Calculated properties

## zinc-blende ZnSe (F-43m), B on Zn's site, charge +1
PBEsol (partly with r2SCAN force constants) + T-matrix results
remark: not checked against measurements; the defect's scattering is probably a little low; a weak resonance can come from the cell's size
frequency of resonant phonon scattering: 3.0 THz

## Si(100)-(2×1), with one H on each dimer atom, etch step (*Si)2(*SiH)SiCl + HF(g) → (*Si)2SiClF + *SiH2 (HF breaking the Si-Si dimer bond), 1.18 nm² cell
HSE06-D3(BJ)//r2SCAN+rVV10 results
remark: r2SCAN+rVV10 missed its lab check on barriers
E$_a$ (from the adsorbed state): 1.78 eV
transition state energy E$_{TS}$ referenced to the free reactants: 1.48 eV
energy barrier for the reverse reaction: 2.60 eV

## interfacial O in the Rh(111)/bcc-Ta(110) coincidence-lattice supercell, most stable solute site, one solute atom every 0.75 nm², 6:5 match of surface cells, rotated 19.5°, Ta strained -0.4% and -2.4% in-plane
DFT-r2SCAN results
remark: an idealized interface, with no sites tried inside the Ta
distance from the O solute to the nearest Ta atom: 2.02 angstrom
Q$_{Bader}$(O solute): -1.39 e
Voronoi volume of the O solute: 10.9 Å^3

## amorphous SiOₓ with x = 1.75 (modelled as Si40O70), one Ar atom, at one cell's lowest site, centred 3.17 Å from the nearest atom of the undisturbed glass, closest contact Ar to O 3.24 Å
PBE0-D3(BJ) on r2SCAN+rVV10 geometries results
remark: not checked against measurements; the glass is a bond-switching model
binding energy of the dissolved species in the host (free gas as zero, negative if bound): -0.23 eV

## bond-breaking step that turns adsorbed SiClI$_3$ into adsorbed SiI$_3$ plus chlorine adatom on Ni/Si-terminated NiSi(111)
RPBE//rev-vdW-DF2 results
remark: not checked against measurements
reaction energy at infinite separation of the adsorbed species: -1.46 eV

## pristine Ir(111), C atom (in C2H5Zn; bonded to 3 H and C) of reacted ZnEt2 (split into C2H5Zn (on Ir) and C2H5 (on Ir)), θ = 0.98 nm⁻²
r2SCAN+rVV10 results
remark: other products may be lower
smallest bond length d(C–H): 1.09 angstrom
maximum C–H bond length: 1.10 angstrom
bonded C–C distance: 1.53 angstrom
height z (z = 0 at the top heavy atom of the adsorbate-free surface): 3.9 angstrom

## Ge-H oxidation of the Ge model cluster Ge(GeH$_3$)$_2$F-H by HO$_2$⁻(aq), explicit solvation by 3 extra waters, 1 molar etchant, oxidation in more than one elementary step
ωB97M-V/C-PCM//B3LYP-D4 results
remark: this method missed its lab check; probably too high, as this functional overestimates saddles with a long O-O bond
TS2 free energy relative to the sum of the isolated reactants (H-O forms as Ge-H and O-O break with H transfer, T = 25 °C): 100.7 kJ mol⁻¹

## bare RuAl(110), Cl atom (in Cl4W; bonded to W; one of 2 alike) of reacted WCl6 (split into Cl4W (on Al and Ru) and 2 × Cl (on Al and Ru)), coverage 1.00 per nm²
RPBE ΔSCF on r2SCAN+rVV10 geometries results
remark: not checked against measurements; other products may be lower
Cl 2p3/2 XPS chemical shift referenced to Cl bonded to W in the free WCl$_6$ molecule after addition of the adsorbate-free surface's work function: -2.32 eV

## vanadium on W's site beside C on S's site in free-standing monolayer 2H-WS2
DFT-HSE06 results
most stable charge state for E$_F$ at midgap: -1 e
upper limit of the stable charge-state range: 0.00 e
most negative stable charge state: -1 e

## gas-phase dissociative ionization e⁻ + GeHMe2 → GeHMe + CH3⁺ + 2 e⁻
CCSD(T)//ωB97X-D3(BJ) results
remark: not checked against measurements
thermochemical threshold E$_{th}$(0 K): 11.92 eV

## gas-phase negative ion formation via e⁻ + RuCl3 → RuCl2 + Cl⁻
r2SCAN-D4//ωB97X-D3(BJ) results
remark: not checked against measurements
thermochemical threshold E$_{th}$(0 K): -0.78 eV

## reaction of aqueous HF with SiH$_2$(SiH$_3$)-H (a cluster model of silicon) that breaks the Si-H bond, 3 extra explicit H2O, [etchant] = 1 M, direct route, no adduct
DLPNO-CCSD(T)/CBS//B3LYP-D4 plus ωB97M-V/SMD solvation results
remark: this method missed its lab check
Gibbs energy change ΔG for forming the prereaction complex from the separated reactants at 25 °C: 29.9 kJ mol⁻¹
activation free energy ΔG‡ for Si–H scission with Si–F bond formation and 4 H transfers at 25 °C (referenced to infinitely separated reactants): 102.4 kJ mol⁻¹
G(product complex) − G(separated reactants) at 25 °C: -37.9 kJ mol⁻¹

## MoF$_6$ adsorbate on a hydroxylated α-Al$_2$O$_3$(0001) surface with a bridging OH coverage of 15.3 per nm², molecular adsorption, coverage 0.73 nm⁻²
RPBE-D3//r2SCAN+rVV10 results
remark: not checked against measurements; a bond of the surface opens
energy of adsorption, negative when adsorption is favorable: -0.39 eV

## O/TiN(111) (1 ML in bulk-continuation N sites, 1/3 of the O present as OH), C atom (in C5H9N2, which has no bond to the surface; bonded to 3 H and N; one of 2 alike) of reacted 1,3-dimethylimidazol-2-ylidene (turned into C5H9N2 (with H from the slab, with no bond to the surface)), θ = 1.08 nm⁻²
r2SCAN ΔSCF on r2SCAN+rVV10 geometries results
remark: not checked against measurements; an idealized termination; other products may be lower; the hole is probably overscreened in this small cell; a charge-transfer final state, so the main line may lie higher
core-level C 1s binding-energy shift (relative to C bonded to 3 H and N in gaseous IMe, after adding the adsorbate-free surface's work function): -0.51 eV
final-state (screening) part of the C 1s shift (relative to C bonded to 3 H and N in gaseous IMe, after adding the adsorbate-free surface's work function): -2.12 eV

## GaAs (F-43m) with Sn on 3.12% of the Ga sites (6.9×10²⁰ cm⁻³), periodic array of neutral dopants, at the undoped r2SCAN lattice, no spin-orbit coupling
HSE06 on r2SCAN geometries results
remark: this method missed its lab check
calculated band gap change of the undoped host at the same electron concentration in a jellium background: -0.016 eV

## SiF$_2$ on the (0001) face of low-quartz SiO$_2$ bearing 9.7 geminal silanol groups per nm², molecular adsorption, coverage 0.70 nm⁻²
HSE06-D3//r2SCAN+rVV10 results
remark: the same calculation in r2SCAN+rVV10 missed its lab check
energy of adsorption, negative when adsorption is favorable: -0.68 eV